We ran HSE06 on tetragonal Al$_{4}$PAs$_{2}$Sb (I$\bar{4}$2m, tetragonal) and found that its m$_{e}$* is 0.26 m_e.
We ran rVV10 on 3R-Lu$_{2}$CCl$_{2}$ (at 4.5 GPa) (remark: without LO-TO splitting) and found that its highest Γ-point phonon frequency is 551 cm-1.
We ran r2SCAN on trigonal NiCo$_{2}$Ge$_{2}$ (P3m1, trigonal) and found that its DOS near E$_{F}$ (about ±0.2 eV) is 0.814 states/eV per atom, its unscreened plasma energy averaged over polarisation directions is 4.052 eV, its intraband plasma frequency ω$_{p}$ (E ∥ ab) is 4.471 eV, its Drude plasma frequency for light polarized along c is 3.046 eV, its bulk resistivity × MFP, directional mean is 10.66 10⁻¹⁶ Ω m² and its resistivity–mean free path product in the basal plane is 8.777 10⁻¹⁶ Ω m².
When orthorhombic BaSrH$_{2}$N$_{2}$ (Amm2, orthorhombic) is calculated with WC, the computed VBM–CBM gap is 0.81 eV.
When Ni4BP (P4/mmm) is calculated with r2SCAN, the phonon resistivity ρ$_{ph}$ perpendicular to c at T = 300 K is 10.56 μΩ·cm, the c-axis ρ$_{e}$-ph at 300 K is 8.760 μΩ·cm, the λ is 0.316 and the electron mean free path at 300 K is 12.35 nm.
We ran HSE06 on monoclinic tellurium(IV) oxide (TeO$_{2}$) (C2, monoclinic) (remark: doubtful: it includes the strain energy of another functional's geometry) and found that its formation energy is -0.87 eV per atom. When TeO2 (P41212) is measured, the formation enthalpy is -322.6 kJ/mol (298 K).
When NaAuZn2Sn (I4mm) (on the lattice of SrAuZn2Sn) is calculated with SG4, the DOS near E$_{F}$ (about ±0.2 eV) is 0.392 states/eV per atom.
When orthorhombic LiRhF$_{4}$ (Cmmm, orthorhombic) is calculated with PET-MAD-S 1.6 (machine-learned potential) (remark: without LO-TO splitting), the highest Γ-point phonon frequency is 560 cm-1.
When monoclinic KInSi$_{2}$O$_{6}$ (C2/c, monoclinic) is calculated with PBEsol (remark: doubtful), the hole conductivity effective mass (directional harmonic mean) is 2.889 m_e.
We ran PET-OMat-S (machine-learned potential) on tetragonal CaPdIn$_{5}$ (P4/mmm, tetragonal) and found that its volume per atom is 24.7 Å³/atom.
When La5AgS8 (F-43m) is calculated with B1WC, the computed lowest direct band-gap energy E$_{dir}$ is 3.130 eV.
When KZnSH (R-3m) is calculated with PBEsol, the frequency of the lowest Γ-point optical mode (negative values denote imaginary frequencies) is 60.14 cm-1, the average ε$_{∞}$ is 4.352, the directionally averaged long-wavelength refractive index is 2.086 and the optical anisotropy Δn (n$_{e}$ − n$_{o}$) is -0.200.